amorphous InGaZnO4 quenched at 3 K/ps, Zn atom (bonded to 3 O and 1 H; to 4 O without the defect; 2.04 Å from the defect) at interstitial H (charge -1; as H on metal; nearest metals Ga at 1.6 Å, Zn at 2.0 Å, Ga at 2.7 Å, Ga at 2.8 Å and Zn at 3.0 Å); r2SCAN meta-GGA (remark: such values missed their lab check; a learned potential made the glass; usually not the lowest form at this charge); ⁶⁷Zn quadrupole coupling C_Q (eQV_zz/h) 38.0 MHz; EFG asymmetry parameter η 0.73
Ge in Fd-3m, Si on Ge's site at the intrinsic stacking fault on (111), charge 0; r²SCAN (VASP) (remark: not checked against measurements); segregation energy at the site closest to the fault plane (negative = bound) 0.004 eV; E_seg at the most stable site near the fault, negative for binding -0.004 eV
Os2Al3 in I4/mmm, Os vacancy defect (Vac_Os); r2SCAN meta-GGA (remark: not checked against measurements; a lower path may exist; uses lower magnetic states in which it wasn't relaxed); ΔVm for basal-plane hops 0.7 Å³; in-plane attempt frequency ν* (Vineyard), basal plane 0.39 THz; magnitude of the imaginary frequency at the saddle point for basal-plane migration 2.3 THz
a-SiBCN containing 8 at.% H (Si28B24N54C8H10 cell), reaction B-N + HF → B-F + H-N of one molecule with one B-N bond, for the bond with the lowest-energy transition state found; rev-vdW-DF2 on r²SCAN+rVV10 geometries (remark: barely checked against measurements; the glass is a bond-switching model; this glass's gap and easiest reactions may be those of defects; probably about 0.2 eV too low, to judge by coupled cluster on molecules; the molecule may have easier ways to react; the attacked bond doesn't fully break); Ea (from the molecule's lowest state next to the bond) 0.18 eV
reaction 1/2 NiSi(s) + SiH2I2(g) → 1/2 NiSi2(s) + 1/2 SiI4(g) + H2(g); rev-vdW-DF2 (remark: not checked against measurements); reaction energy (electronic) -0.11 eV; Gibbs free energy of reaction at 200 °C and 1 bar partial pressure of each gas -0.29 eV; Gibbs free energy of reaction at 300 °C and 1 bar partial pressure of each gas -0.32 eV; Gibbs free energy of reaction at 400 °C and 1 bar partial pressure of each gas -0.36 eV
N at the asymmetric 82° grain boundary (-1 3 -2)/(-1 0 1) in C54 TiSi2, lowest arrangement found, 4.97 solute atoms per nm², with a the shortest axis and c the longest; RPBE (remark: not checked against measurements; the solute changed the boundary's structure; a lower structure may exist); ⟨E_seg⟩ per solute atom (from its most stable bulk TiSi2 site, negative if bound) -1.31 eV
gaseous P(OH)2⁻, triplet, in loosely held pieces, anion of: dihydroxophosphorus; PBE0-D3(BJ)//ωB97X-D3(BJ) (remark: a ground state's spin is unsure); singlet energy relative to the triplet (without ZPE) 0.28 eV
HCl on the InP(100) 2×2 reconstruction, P-dimer terminated, one H per dimer, molecular adsorbate, areal density 0.72 nm⁻²; r²SCAN+rVV10; minimum nonbonded H(ads)···P(surf) distance 2.21 Å; largest Cl-H bond length change upon adsorption 0.048 Å
Pd2Si in P-62m, F diffusing interstitially, direction of minimum diffusivity, lying in the (001) plane; r²SCAN+rVV10 + harmonic transition-state theory on rescaled r²SCAN geometries and vibrations (remark: not checked against measurements); common logarithm of the diffusion constant in m² s⁻¹ at 100 °C -35.1; common logarithm of the diffusion constant in m² s⁻¹ at 400 °C -22.5; common logarithm of the diffusion constant in m² s⁻¹ at 800 °C -16.6; Arrhenius activation energy Ea of diffusion at 400 °C 2.09 eV; common logarithm of the diffusion frequency factor D₀ in m²/s at 400 °C -6.8
OH-terminated amorphous SiO2 (4.1 OH nm⁻²), (benzene)(1,3-cyclohexadiene)ruthenium adsorbed on a full inhibitor layer of bis(dimethylamino)dimethylsilane (bound by SiMe2(NMe2)2 + H* → SiC4H12N* + C2H7N; 2.1 per nm²), less one molecule per cell,, 1.45 nm² surface unit cell; transition-state theory on HSE06-D3(BJ)//r²SCAN+rVV10 (remark: not checked against measurements; one patch of a glass that a learned potential made; the reference layer relaxed to a lower form; the slab has a lower form; with estimated vibrations); Arrhenius desorption activation energy of the intact molecule at 250 °C 0.79 eV; log10(k_des/s⁻¹) for molecular desorption at 150 °C 8.5; log10(k_des/s⁻¹) for molecular desorption at 250 °C 10.3; log10(k_des/s⁻¹) for molecular desorption at 350 °C 11.5
Rh(553) in Fm-3m, off-cut from (111), not reconstructed; LDA on rescaled PBEsol geometries (remark: not checked against measurements); vacuum work function 5.27 eV; vs experiment: Rh (fcc, Fm-3m): work function = 4.75 eV (polycrystal)
gas-phase ligand exchange between CrO2Cl2 and Zn(C2H5)2 to form CrO2(C2H5)Cl and Zn(C2H5)Cl; ωB97X-D3(BJ) (remark: a species has a lower, rearranged form); change in entropy from reactants to products at 298 K and 1 bar 4.2 J/(mol K); ZPE contribution to the enthalpy of reaction 1.4 kJ mol⁻¹
AlSb, H interstitial defect (H_i), charge state -1, free-carrier scattering neglected, defect concentration 1 × 10²⁰ cm⁻³; PBEsol (partly with r²SCAN force constants) + T-matrix and Boltzmann transport (remark: the same calculation in r2SCAN missed its lab check on dopants that give free carriers; the defect's scattering is probably a little low); κph at 300 K for a 20 nm phonon-boundary scattering length 3.64 W/m-K; κph at 300 K for a 100 nm phonon-boundary scattering length 7.16 W/m-K; κph at 300 K for a 1000 nm phonon-boundary scattering length 13.7 W/m-K
monoclinic HfO2, space group P21/c, doped with yttrium (6.25% of cation sites) and containing 1.56% compensating oxygen vacancies, Hf30Y2O63 SQS supercell, one configuration, matched to the polar phase's (111) plane at +3% biaxial strain, own lowest-energy orientation; DFT-LDA (remark: not checked against measurements); shortest cell edge in the pseudocubic setting 4.932 Å; intermediate pseudocubic lattice parameter 5.092 Å; largest pseudocubic lattice parameter 5.295 Å
Si–N bond-breaking reaction of Si(NH2)2(OH)-NHSiH3 (a cluster representing silicon nitride) with HF and HCl in water, associative mechanism, 3 additional explicit waters, preformed etchant complex at 1 mol/L; r²SCAN-D4/SMD//B3LYP-D4 (remark: this method missed its lab check; the vibrations don't confirm a saddle); ΔG of TS2 vs. separated reactants (Si–O formation, 25 °C) -80.1 kJ mol⁻¹
reaction [Ru(H2O)6]³⁺ + CH3O3S⁻ ⇌ [Ru(CH3O3S)(H2O)5]²⁺ + H2O in aqueous solution, ligand, in any protonation state: methanesulfonate; r²SCAN-D4/SMD//B3LYP-D4 with 12 explicit outer waters (remark: the same calculation in ωB97M-V/SMD missed its lab check; the method's mean absolute error on like measurements is 1.9 log units); log₁₀ K_bind (25 °C) 0.6
indium gallium oxide (amorphous, 1 In per 1 Ga), O atom (bonded to 1 In and 2 Ga; to 2 In and 2 Ga without the defect; 2.96 Å from the defect) at an O vacancy holding one H (charge +1; as H on metal; the missing O was bonded to 1 In and 2 Ga; nearest metals Ga at 1.8 Å, Ga at 2.2 Å, In at 2.5 Å, Ga at 2.8 Å and In at 3.6 Å); r2SCAN meta-GGA (remark: such values missed their lab check; a learned potential made the glass); ¹⁷O NMR quadrupolar coupling parameter C_Q 5.15 MHz; EFG asymmetry parameter η 0.06
4H-SiC in P63mc, N on C's site next to N on C's site, 4H polytype, charge 0, Cs symmetry, local vibrational mode: the 2nd highest of 2, in a phonon gap; PBEsol at r²SCAN's lattice (remark: its lab check passed, but had no case like this); harmonic vibrational frequency 647 1/cm
sapphire (Al2O3), substitutional Br on the O site (Br_O), net magnetization 1 μB (q = 0), 0 μB (q = -1); DD-r²SCAN (remark: one charge is never the lowest (negative U); such values missed their lab check); PL band width W(0 K) for hole capture by the -1 state 0.85 eV
wurtzite AlN co-doped with Sr (8.33% of cation sites) and Sn (8.33% of cation sites), cell and ions relaxed to zero stress, single Al40Sr4Sn4N48 SQS cell; HSE06 hybrid DFT; piezoelectrically stiffened longitudinal sound velocity along the c axis 9.21 km s⁻¹
tBuNH2 adsorbed on hydroxylated monoclinic ZrO2(-111), with 4.5 bridging OH per nm², coverage 0.75 per nm², intact; HSE06-D3//r²SCAN+rVV10 (remark: not checked against measurements); E_slab+ads − E_slab − E_ads,free -1.52 eV
gas-phase reaction RuOF → RuO + F; a collision-limit estimate on ωB97M(2)//PBE0-D3(BJ) with Lindemann falloff (remark: not checked against measurements; a ground state's spin is unsure; spin-orbit coupling is treated only roughly; the products need a change of spin); log10 of the upper-bound first-order rate constant (s⁻¹) at 300 °C under 100 Pa of N2 -34.6
gas-phase reaction GeH3(tBu) → GeH4 + Me2C=CH2; transition-state theory on PBE0-D3(BJ) (remark: not checked against measurements); lg(k∞/s⁻¹) at T = 200 °C -28.9; lg(k∞/s⁻¹) at T = 300 °C -21.5; lg(k∞/s⁻¹) at T = 400 °C -16.2
Ruddlesden-Popper Sr2HfO4, (001) film at +2% biaxial strain, space group P42/ncm, the ideal Ruddlesden-Popper cell's axes a ≤ b; r²SCAN+rVV10 (remark: this method missed its lab check; r2SCAN+rVV10 missed a lab check of how strain shifts anatase's soft mode); soft phonon frequency for polarization along a 169 1/cm; soft TO mode frequency for E ∥ b 169 1/cm; soft-mode wavenumber along c 161 1/cm; a-axis soft-mode contribution normalized to the a-axis ionic dielectric constant 0.32; fraction of the b-axis ionic permittivity due to the soft mode 0.32; soft-mode fraction of the ionic dielectric constant along c 0.24